When the (110) surface of Ni4Si (I4/m) (11.5 Å film) is calculated with DFT (r2SCAN), the γ_surf is 2.7 J/m2. When the (1 1 0) facet of tetragonal FeTa5 (P4/mmm, tetragonal) (slab thickness = 6.7 Å) is calculated with hybrid DFT (HSE06) (remark: doubtful: it includes the strain energy of another functional's geometry), the γ_surf is 2.7 J/m2. We ran hybrid DFT (HSE06) on the (1 0 0) facet of tetragonal Pt2CoZr (I4/mmm, tetragonal) (slab thickness = 5.8 Å) (remark: doubtful: it includes the strain energy of another functional's geometry) and found that its γ_surf is 2.3 J/m2. When the (1 1 0) facet of tetragonal Al4CuNi5 (P4/mmm, tetragonal) (slab thickness = 6.1 Å) is calculated with hybrid DFT (HSE06) (remark: doubtful: it includes the strain energy of another functional's geometry), the γ_surf is 1.7 J/m2. We ran hybrid DFT (HSE06) on the (110) surface of Ta4Ru (I4/m) (15.3 Å film) (remark: doubtful: it includes the strain energy of another functional's geometry) and found that its γ_surf is 3.4 J/m2. When the (1 1 0) facet of MnP-type PdGe (Pnma, orthorhombic) (slab thickness = 7.6 Å) is calculated with DFT-PBEsol, the γ_surf is 1.4 J/m2. We ran MEAM (force field) on the (100) surface of Nb2Fe (I4/mmm) (4.7 Å film) and found that its γ_surf is 2.4 J/m2. We ran PET-OMAD-S (machine-learned potential) on the (010) surface of orthorhombic-I HfO2 (Pbca) (10.0 Å film) and found that its γ_surf is 1.9 J/m2. We ran MACE-MPA-0 (machine-learned potential) on the (11-20) facet of rhombohedral GaZnAg2Ca4 (R-3m, rhombohedral) (slab thickness = 7.7 Å) and found that its γ_surf is 0.6 J/m2. When the (110) surface of Ir5Co4 (I4/mmm) (11.0 Å film) is calculated with SOGGA (remark: not the ground state; doubtful: it includes the strain energy of another functional's geometry), the γ_surf is 3.3 J/m2. When the (10-10) facet of hexagonal Ga3Co2Ti3 (P-62m, hexagonal) (slab thickness = 22.8 Å) is calculated with r²SCAN+rVV10, the γ_surf is 2.7 J/m2. When the (1 0 1) facet of tetragonal Cu4Ni2Y (I4/mmm, tetragonal) (slab thickness = 11.3 Å) is calculated with DFT (LDA) (remark: doubtful: it includes the strain energy of another functional's geometry), the γ_surf is 2.0 J/m2. We ran hybrid DFT (HSE06) on the (10-10) facet of trigonal CrLiRb2Br6 (P-3m1, trigonal) (slab thickness = 12.6 Å) and found that its γ_surf is 0.1 J/m2. When the (100) surface of TaCo3 (I4/mmm) (7.2 Å film) is calculated with DFT (r2SCAN) (remark: doubtful), the γ_surf is 2.4 J/m2. We ran DFT (LDA) on the (010) surface of Ca2Cu2Sn (C2/c) (11.2 Å film) (remark: doubtful: it includes the strain energy of another functional's geometry) and found that its γ_surf is 0.9 J/m2. We ran hybrid DFT (HSE06) on the (0001) facet of hexagonal Rh3Ru4 (P63/m, hexagonal) (slab thickness = 8.5 Å) (remark: doubtful: it includes the strain energy of another functional's geometry) and found that its γ_surf is 2.7 J/m2.